Simulation summary

formula  space group  system  theory  remark  result
orthorhombic ordered In₀.₂Al₀.₈N  #44  -3% biaxial strain in the (001) plane  r²SCAN  without LO-TO splitting  highest zone-center phonon 827 cm-1
tetragonal PtNb₇  #139  -  r²SCAN  -  lowest optical phonon at the zone centre (negative if imaginary) 108.1 cm⁻¹
Sr2SeI2  P-3m1  -  PET-OMAD-S+D3(BJ) (machine-learned potential)  -  lowest optical phonon at the zone centre (negative if imaginary) 49.50 cm⁻¹
rhombohedral In₂MgSiO₆  #146  -  B3LYP  -  computed smallest direct gap 4.399 eV
RbSrSbCl6  P312  -  PBEsol  doubtful  hole mass (harmonic mean over directions) 4.286 m_e
Cs2P2SO5  Imm2  -2% biaxial strain in the (001) plane  HSE06  -  computed band gap 5.58 eV
monoclinic CdCa₂IBr₅  #8  -  SevenNet-l3i5+D3(BJ) (machine-learned potential)  -  formation energy -1.84 eV/atom
IrGaGe  F-43m  -  HSE06  -  lowest optical phonon at the zone centre (negative if imaginary) 165.0 cm⁻¹
monoclinic Al₂Ag₂Se₃Te  #5  -  PBEsol  -  transverse speed of sound in a polycrystal 1.857 km/s; elastic Debye temperature 211.7 K
hexagonal PbHgSSe  #186  -  LDA  -  formation energy -0.29 eV/atom
tetragonal ZnCs₂Cl₂Br₂  #139  -  HSE06  -  computed smallest direct gap 4.328 eV; shear modulus (Hill average) 6.32 GPa; Young's modulus (Hill average) 16.52 GPa; elastic constant C11 24.62 GPa; elastic constant C12 9.96 GPa; elastic constant C13 8.60 GPa
orthorhombic SnSrBaS₄  #40  -  HSE06  -  formation energy -1.57 eV/atom
MoN2F4  P-1  -1.6% uniaxial strain along [100]  HSE06  -  magnetic moment 0.29 μB/atom
monoclinic InGa₂SbTe₆  #8  -  r²SCAN+D3(BJ)  -  mean distance from the Ga site to its 6 nearest neighbours 3.025 Å
orthorhombic Bi₂BaS₄  #63  -  PBEsol+D3(BJ)  -  computed band gap 0.87 eV
Ba3FeBi2O9  P-3m1  -  OFR2  -  magnetic moment 0.28 μB/atom